First-principles data

Within r2SCAN on HSE06 geometries, Be on Ga's site next to a vacancy of N in wurtzite GaN (P63mc) (charge +1, spin 1/2, about C3v symmetry, nucleus: Ga with 4 N at 1.93 to 1.98 Å, 3.08 Å from the atom with the most spin, mean of 6 alike) (remark: this charge is never the stable one) is found to have a quadrupole coupling eQVzz/h of ⁶⁹Ga of 9.91 MHz and a net spin on the atom (in its Voronoi cell) of 0.004 electrons. Interstitial silicon (Si_i) in 3C-silicon carbide (3C polytype, charge +3, spin 1/2, about C3v symmetry, nucleus: C with 4 Si at 1.87 to 1.91 Å, 4.73 Å from the atom with the most spin, mean of 3 alike) was studied in r2SCAN on HSE06 geometries (remark: the cell is far too small for this state), where its net spin on the atom (in its Voronoi cell) equals 0.004 electrons. Within ωB97X-D3(BJ), a reaction intermediate along the gas-phase insertion pathway from NbF5 and GeH2 to Nb(GeH2F)F4 (singlet, with both the reactant and the product bonds) is found to have a Nb-F distance (bond that the reaction breaks) of 2.22 Å, a Nb-F Mayer bond order (bond that the reaction breaks) of 0.31, a Nb-Ge distance (bond that the reaction forms) of 2.59 Å, a Nb-Ge Mayer bond order (bond that the reaction forms) of 0.89, a Ge-F distance (bond that the reaction forms) of 1.88 Å and a Ge-F Mayer bond order (bond that the reaction forms) of 0.57. A neutral Se atom on As's site in bare (001) face of GaAs with the β-type centered (4×4) reconstruction (slab model with a 1.28 nm² lateral cell) was studied in r2SCAN+rVV10, where its mean length of the Se atom's bonds to the host (in the top atomic layer) equals 2.56 Å, its mean length of the Se atom's bonds to the host (in the fourth atomic layer) equals 2.53 Å, its mean length of the Se atom's bonds to the host (in the sixth atomic layer) equals 2.55 Å and its mean length of the Se atom's bonds to the host (in the eighth atomic layer) equals 2.55 Å. Within harmonic transition-state theory on RPBE//rev-vdW-DF2, scission of surface-bound CCHCHCHCO into surface-bound CHCHCHC and CO on Rh(100) is found to have a log10 of the forward rate constant in s⁻¹ (200 °C) of 12.3, a log10 of the forward rate constant in s⁻¹ (300 °C) of 12.5, a log10 of the forward rate constant in s⁻¹ (400 °C) of 12.7 and a log10 of the backward rate constant in s⁻¹ (300 °C, per site at unit coverages) of 2.8. A chlorine–scandium defect pair (ClO–ScZr) in monoclinic zirconia (No. 14) (charge -1, spin 1/2, on the O site with 3 Zr at a mean 2.09 Å, about C1 symmetry, nucleus: Zr with 7 O at 2.07 to 2.28 Å, 3.14 Å from the atom with the most spin) was studied in PBEsol on HSE06 geometries (remark: hardly checked against measurements for such a metal; the orbital term is left out, and may be large; the isotropic part lacks core polarization), where its axial ⁹¹Zr hyperfine coupling b (A∥ = a + 2b) equals -6.55 MHz. Within RPBE ΔSCF on r2SCAN+rVV10 geometries, a Cl atom (in Cl3MoO; bonded to Mo) of the adsorbed product of the step MoOCl4 → MoOCl3* + Cl* on clean Pt(111) (surface coverage 0.94 nm⁻²) (remark: its lab check passed, but had no case like this; the program warned about the relaxation's electronic state; the product may have lower forms; a charge-transfer final state, so the main line may lie higher) is found to have a core-level Cl 2p3/2 binding energy (from the Fermi level, calibrated to one measured line) of 197.70 eV. Within PBEsol ΔSCF on r2SCAN geometries, a sodium–lithium defect pair (Na_Zn–Li_i) in wurtzite zinc oxide (charge 0, atom: Na with 4 O at 2.13 to 2.26 Å and 1 Li at 2.41 Å, part of the defect) (remark: such values missed their lab check, which had only other elements) is found to have a core-level Na 1s binding-energy shift (relative to Na on Zn's site at charge -1) of 0.77 eV. Within r2SCAN with half a core hole, an O atom (neighbours Ga at 1.84 Å (which has 4 O), Ga at 1.89 Å (4 O), Ga at 1.92 Å (4 O); 2.33 Å from the defect) at an O vacancy (charge +2; the missing O was bonded to 3 Ga; nearest metals Ga at 1.9 Å, Ga at 2.2 Å, Ga at 2.3 Å, Ga at 3.0 Å and Ga at 3.5 Å) in gallium zinc oxide (amorphous, 5 Ga per 1 Zn) (remark: such values missed their lab check; a learned potential made the glass) is found to have a shift of the onset of the O K-edge absorption (relative to the same atom without the defect) of 0.82 eV and a shift of the centroid of the O K-edge absorption (relative to the same atom without the defect) of 0.36 eV. V_Ga near the HfO2/GaN(0001) interface (d = 0.9 Å from interface 1 into GaN, (0001) Ga-face of GaN abutting HfO2, NN: 3 N + 1 O) was studied in r2SCAN (remark: one site in one model; a metastable level in HSE06; includes a wider rearrangement of the stack; the same calculation in HSE06 missed its lab check), where its transition level above valence band of GaN (0/-1) equals 0.56 eV. interstitial O near the interface of amorphous HfO2 on amorphous InGa3Zn2O8 (0.7 Å into the amorphous HfO2 from interface 1, bonded to 1 O at charge +2, bonded to 2 Hf + 2 Zn at charge -2) was studied in HSE06 (remark: one site in one model; a metastable level; includes a wider rearrangement of the stack; not converged with the cell's size; this method missed its lab check; includes rebonding), where its mass-weighted displacement ΔQ between the charge states (0/-1) equals 6.2 amu^½ Å. Within DD-PBE0 on HSE06 geometries, a lanthanum–tantalum defect pair (LaHf–TaHf) in ferroelectric orthorhombic hafnium oxide (charge -1, spin 1/2, about C1 symmetry, nucleus: Ta with 7 O at 1.94 to 2.26 Å, part of the defect and with the most spin) (remark: transition-metal guests' couplings missed their lab check; much of the isotropic part may be the PAW potential's error; the PAW potential made test molecules' isotropic parts too large; the electron may be partly the host's own; the orbital term is left out, and may be large; the isotropic part lacks core polarization) is found to have an isotropic ¹⁸¹Ta hyperfine coupling a of -500 MHz. The band of the N-Hf stretch of Hf bonded to three Cl and N (mixed with the Ti-N stretch of N bonded to Hf and five Ti; one mode per cell) at the reacting site after the step HfCl4 → HfCl3* + Cl* on bare TiN(100) surface with no adsorbates (computational cell 1.2 nm² in area) was studied in r2SCAN+rVV10 (remark: the product may have lower forms), where its mean length of the stretching bonds equals 2.032 Å, its Cartesian force constant between the bond's two atoms (along the bond) equals 12.9 eV/Å² and its share of the named motion in the band equals 61 %. A Zn atom (bonded to 4 O; 2.25 Å from the defect) at an O vacancy holding two H (charge 0; as two H on metals; the missing O was bonded to 1 In, 1 Ga and 1 Zn; nearest metals Zn at 2.1 Å, Ga at 2.2 Å, In at 2.6 Å, Ga at 2.8 Å and Zn at 3.1 Å) in amorphous In-Ga-Zn-O (In:Ga:Zn = 1:4:1) was studied in HSE06 on r2SCAN geometries (remark: such values missed their lab check; a learned potential made the glass), where its quadrupole coupling C_Q of ⁶⁷Zn equals 14.1 MHz. A C atom (in C6H6N; bonded to H and 2 C; one of 5 alike) of the adsorbed product of the step OH* + aniline → NHPh* + H2O on hydroxylated α-Al2O3(0001), with 15.3 bridging OH per nm² (coverage 0.73 per nm²) was studied in PBEsol ΔSCF on r2SCAN+rVV10 geometries (remark: not checked against measurements; the product may have lower forms), where its core-level C 1s binding-energy shift (relative to C bonded to H and 2 C in gaseous aniline, C-C 1.39 to 1.40 Å) equals -1.56 eV. Within r2SCAN on r2SCAN+rVV10 geometries, 2H-WSe2:N (P63/mmc, [N] = 3.2×10²⁰ cm⁻³, 1% of Se sites) (ordered uncharged dopants in a bulk layered crystal, r2SCAN+rVV10-optimized lattice of the undoped material, spin-orbit effects ignored) (remark: not checked against measurements; its carriers are neither clearly free nor bound) is found to have an energy of the conduction valley at 0.25 of the way from K to H relative to the band edge (undoped host) of 0.256 eV, a change on doping in the energy of the conduction valley at 0.25 of the way from K to H relative to the band edge of -0.027 eV and a depth of the valence valley at K below the valence band edge (undoped host) of 0.224 eV. An O atom (bonded to 2 In and 2 Zn; 3.47 Å from the defect) at an O vacancy holding one H (charge -1; as H on metal; the missing O was bonded to 3 In and 1 Zn; nearest metals In at 1.6 Å, In at 2.0 Å, Zn at 2.3 Å, In at 2.7 Å and In at 3.6 Å) in indium zinc oxide (amorphous, 1 In per 3 Zn) was studied in LAK on r2SCAN geometries (remark: such values missed their lab check; a learned potential made the glass; it may ionize in a larger cell; metals trap two of the electrons, and in HSE06 such forms are almost never as stable as charge +1), where its quadrupole coupling C_Q of ¹⁷O equals 1.46 MHz. A nitrogen atom occupying an oxygen lattice site (NO) in HZO (No. 7) (initially on an O site coordinated by 2 Hf + 2 Zr (mean bond 2.19 Å), after trapping an electron on an O site with 2 Hf + 2 Zr (mean bond 2.19 Å), magnetic moment 0 μB for q = +5 and 1 μB for q = +4, q = +4 in its metastable geometry) was studied in r2SCAN (remark: it has rearranged away from the named sites; one charge is never the lowest (negative U); an unsure charge correction; a lower structure may be missing; from an extrapolated curve; such values missed their lab check), where its relaxation energy (charge +5, from the geometry of charge +4) equals 1.13 eV and its relaxation energy (charge +4, from the geometry of charge +5) equals 4.61 eV. Within r2SCAN, a potassium atom occupying a magnesium lattice site (KMg) in MgZnO2 (No. 26) (alloy with ordered site occupancies) is found to have a distance from the K atom to its nearest neighbour, O (charge 0) of 2.38 Å, a displacement of the K atom from the lattice site (charge 0) of 0.20 Å, a distance from the K atom to its nearest neighbour, O (charge -1) of 2.42 Å and a displacement of the K atom from the lattice site (charge -1) of 0.18 Å. Within HSE06//r2SCAN+rVV10, the reaction 1/2 O2(g) → O(surface) on Ge(110), with one H on each top Ge atom, after adsorbing 17.7 O per nm² (1.36 nm² cell) (remark: r2SCAN+rVV10 missed its lab check on metals; a rebuilt layer, which a real surface needn't reach) is found to have a mean reaction energy (from zero up to this coverage) of -2.56 eV and a mean reaction energy (from 8.8 per nm² up to this coverage) of -2.49 eV. the aqueous oxidation of the Si-H bond of Si-H on the dimer of a nine-atom cage cut from Si(100) and capped with H (a cluster model of silicon) by H2O2 with HF (3 extra explicit H2O, preassociated etchant at 1 mol/L, concerted oxidation) was studied in LC-ωPBE-D3(BJ)/SMD//B3LYP-D4 (remark: this method missed its lab check), where its Gibbs energy barrier at 25 °C (largest rise from the reactants or any minimum reached first) equals 158.8 kJ/mol and its log10 of the Eyring rate per bond in s⁻¹ (25 °C, 1 mol/L of preassociated etchant) equals -15.0. Within BEEF-vdW on rescaled rev-vdW-DF2 geometries, H in a subsurface interstitial site below the Al-terminated (110) face of TiAl in the γ phase (indices of the four-atom cell, 1.5 H atoms/nm², most stable site 2.15 to 5 Å deep) (remark: the same calculation in rev-vdW-DF2 missed its lab check on pure metals) is found to have an absorption energy (H taken from gaseous ½ H2, negative if exothermic) of 0.08 eV and an energy relative to H on the surface of 0.46 eV. Interstitial Ar in α-Ga2O3 (R-3c) was studied in r2SCAN, where its Bader charge of the Ar atom (defect charge +3) equals 0.01 e, its Bader charge of the Ar atom (defect charge +2) equals -0.01 e and its Bader charge of the Ar atom (defect charge 0) equals -0.07 e. A molybdenum atom occupying an aluminum lattice site (MoAl) in wurtzite aluminum nitride (charge -1, spin 2, about C1 symmetry, nucleus: Al with 4 N at 1.86 to 1.91 Å, 3.17 Å from the atom with the most spin) was studied in HSE06, where its net spin on the atom (in its Voronoi cell) equals 0.019 electrons, its net s spin on the atom (in its PAW sphere) equals 0.003 electrons, its net p spin on the atom (in its PAW sphere) equals 0.004 electrons and its net d spin on the atom (in its PAW sphere) equals 0.003 electrons.